Calculated properties

crystal & space group & theory & L* value & a* & CIELAB b* & chroma in the CIE L*a*b* colour space \\
\hline
Nb2Co3Ge & P63/mmc & r2SCAN & 79 & 1 & 2 & 2 \\
orthorhombic ZrPt$_2$Zn & Pmmn & r2SCAN & 77 & 1 & 2 & 3 \\
NbW14Mo & Cmmm & r2SCAN & 80 & -1 & 3 & 3 \\
monoclinic TiNbS$_4$ & P2/m & r2SCAN+rVV10 & 67 & 0.00 & 23 & 23 \\
tetragonal La$_2$MgRh$_4$P$_3$ & P$\bar{4}$m2 & r2SCAN & 72 & 1 & -3 & 3 \\
orthorhombic ScRh$_5$ & Cmmm & r2SCAN & 87 & 0.00 & 2 & 2 \\
tetragonal MgPd$_7$Sb$_2$ & I4/mmm & r2SCAN & 82 & 1 & 4 & 4 \\
tetragonal ZrNbIn$_2$ & P4/mmm & r2SCAN & 73 & 3 & 2 & 4 \\
rhombohedral Sc$_2$MgO & R$\bar{3}$m & r2SCAN & 77 & 2 & -1 & 2 \\
orthorhombic Ti$_2$CuGa$_3$ & Fmmm & r2SCAN & 71 & 2 & 0.00 & 2 \\
ScMnCoGe2 & I-4m2 & r2SCAN & 75 & 0.00 & 3 & 3 \\
LuAlSi & Cmcm & r2SCAN & 78 & 2 & -1 & 2 \\
monoclinic Y$_4$Pd$_2$Ga$_5$ & P2/m & r2SCAN & 79 & 0.00 & 6 & 6 \\
tetragonal Cu$_2$SnGeAs$_4$ & I$\bar{4}$ & r2SCAN & 62 & 2 & -4 & 4 \\
orthorhombic MoPd$_2$Si$_3$ & Pmc2$_1$ & r2SCAN & 73 & 0.00 & 1 & 1 \\
tetragonal HfZr$_3$Rh$_2$ & P4mm & r2SCAN & 81 & -1 & 4 & 4 \\
hexagonal YHf & P$\bar{6}$m2 & r2SCAN & 80 & -1 & 0.00 & 1 \\
trigonal Mg$_6$Rh$_2$Au & P$\bar{3}$m1 & r2SCAN & 78 & 1 & -1 & 2 \\
tetragonal LaSc$_4$Cu$_5$ & P4/mmm & r2SCAN & 71 & 8 & 5 & 9 \\
tetragonal LaCoAl$_4$Si$_2$ & P4/mmm & r2SCAN & 78 & -1 & 0.00 & 1 \\
trigonal Ba$_7$Al$_{13}$ & P$\bar{3}$m1 & r2SCAN & 79 & -2 & -1 & 2 \\
HfTi3Sn2C2 & P3m1 & r2SCAN & 74 & -1 & -1 & 1 \\
monoclinic Mg$_2$Ag$_2$Al & C2/c & r2SCAN & 86 & 0.00 & -6 & 6 \\
orthorhombic PdAg$_6$Au$_5$ & Immm & r2SCAN & 86 & 1 & 18 & 18 \\
tetragonal La$_2$Pd$_4$Sb$_3$As & P$\bar{4}$m2 & r2SCAN & 74 & -2 & 2 & 2 \\
tetragonal V$_2$MoRh & P4/mmm & r2SCAN & 84 & 2 & 4 & 5 \\
monoclinic Pd$_2$Ag$_4$Au$_3$ & C2/m & r2SCAN & 80 & 2 & 5 & 6 \\
tetragonal ScZr$_2$AlC & P4/mmm & r2SCAN & 77 & 1 & -7 & 7 \\
orthorhombic Nb$_6$VSn & Cmmm & r2SCAN & 81 & 1 & 4 & 4 \\
Ba2Pt3AuGe4 & P-4m2 & r2SCAN & 81 & 0.00 & 10 & 10 \\
cubic MgMoFe$_4$ & F$\bar{4}$3m & r2SCAN & 81 & -5 & -2 & 5 \\
monoclinic Sc$_6$BiAs$_2$S$_3$ & C2/m & r2SCAN & 64 & 2 & -4 & 5 \\